Sn3GeO8 in P-4m2, tetragonal, at a pressure of 2.5 GPa | DD-r²SCANH | theoretical lowest direct band-gap energy E_dir 4.941 eV
CsAg2Br3 in Immm, orthorhombic, cell parameters taken from CsAg2Cl3 | HSE06 | lowest q = 0 optical phonon frequency ν_opt (minus sign if imaginary) 19.19 cm-1
Fe2Pt3Ni in C2/m, monoclinic | r2SCAN | mean atomic volume 14 Å^3/atom
Sr2NF in R-3m | mTASK (remark: doubtful) | directional harmonic mean hole mass ⟨1/m_h*⟩⁻¹ 3.611 m_e
platinum(II) sulfide in P4_2/mmc, tetragonal, (100) in-plane biaxial strain of -4.5%, no out-of-plane cell relaxation | GFN1-xTB (tight binding) | lowest q = 0 optical phonon frequency ν_opt (minus sign if imaginary) 76.69 cm-1
SrIn2O4 in Pnma, -1% biaxial strain in the (010) plane | r²SCAN+D3(BJ) | average high-frequency dielectric constant 4.176 | long-wavelength index of refraction (isotropic average) 2.043
Ru2NiPdP2 in P-4m2, tetragonal | r2SCAN | highest Gamma-point phonon wavenumber of the calculated cell 453.8 cm-1 | energy relative to the composition-weighted average of RuPdP and RuNiP in their F-43m forms 17.76 meV/atom
NbV2Mn3Al6 in Imm2, orthorhombic | r2SCAN | mean atomic volume 13 Å^3/atom